According to GGA-PBEsol, a neutral missing Cd atom in ZnCdMgSe3 in No. 44 (simulation box of 30 atoms) has a mean radial shift ⟨Δr⟩ of the defect's first neighbours (negative if inward) of -0.240 Å and a maximum change in position of a host atom of 0.291 Å. At the HSE level, a neutral missing O atom (next to 4 Cd and 2 Mg) in ordered Mg0.5Cd0.5O in No. 59 (simulation box of 32 atoms) shows a mean radial shift ⟨Δr⟩ of the defect's first neighbours (negative if inward) of -0.035 Å and a maximum change in position of a host atom of 0.180 Å. At the r²SCAN level, a neutral missing Y atom (next to 2 As, 1 P and 3 Te) in Y6As2PTe3 in No. 2 (simulation box of 36 atoms) shows a mean radial shift ⟨Δr⟩ of the defect's first neighbours (negative if inward) of 0.017 Å and a maximum change in position of a host atom of 0.089 Å. At the r²SCAN level, a neutral Y-on-In antisite in Y2InP in R-3m (28-atom cell) shows a mean radial shift ⟨Δr⟩ of the defect's first neighbours (negative if inward) of 0.117 Å and a maximum change in position of a host atom of 0.358 Å.